Calculated properties

Within PBE+SOC, rock-salt MgSe (Fm-3m) is found to have a ν_VRH of 0.222, a longitudinal sound speed in the polycrystalline material of 5.326 km/s, a vt (polycrystal) of 3.183 km/s and an elastic-constant Debye temperature TD of 381.0 K. Within DFT-PBE, CdS2 (Pa-3) (on the lattice of ZnS2) is found to have a ν_VRH of 0.396, a longitudinal sound speed in the polycrystalline material of 5.740 km/s, a vt (polycrystal) of 2.387 km/s and an elastic-constant Debye temperature TD of 306.9 K. Within DFT-PBEsol, half-Heusler SnNiHf (F-43m) is found to have a ν_VRH of 0.249, a longitudinal sound speed in the polycrystalline material of 4.871 km/s, a vt (polycrystal) of 2.814 km/s and an elastic-constant Debye temperature TD of 352.6 K. In experiments on SnNiHf (F-43m), the Poisson's ratio is 0.223 (half-Heusler, polycrystal, hot-pressed). Within DFT (LDA), cubic perovskite SnCsF3 is found to have a ν_VRH of 0.367, a longitudinal sound speed in the polycrystalline material of 4.026 km/s, a vt (polycrystal) of 1.845 km/s and an elastic-constant Debye temperature TD of 229.4 K. vacancy-ordered double perovskite SnCs2Cl6 was studied in DFT-PBEsol, where its ν_VRH equals 0.266, its longitudinal sound speed in the polycrystalline material equals 2.315 km/s, its vt (polycrystal) equals 1.307 km/s and its elastic-constant Debye temperature TD equals 138.1 K. fluorite-type SnO2 (Fm-3m) was studied in r2SCAN+rVV10, where its ν_VRH equals 0.360. As measured, SnO2 (P42/mnm) has a Poisson's ratio of 0.29 (298 K). Within DFT-PBEsol, PbZrBa2O6 (Fm-3m) is found to have a ν_VRH of 0.266, a longitudinal sound speed in the polycrystalline material of 5.784 km/s, a vt (polycrystal) of 3.268 km/s and an elastic-constant Debye temperature TD of 438.2 K. Within DFT-PBE, double perovskite InAgCs2F6 (Fm-3m) is found to have a ν_VRH of 0.347, a longitudinal sound speed in the polycrystalline material of 3.364 km/s, a vt (polycrystal) of 1.628 km/s and an elastic-constant Debye temperature TD of 202.0 K.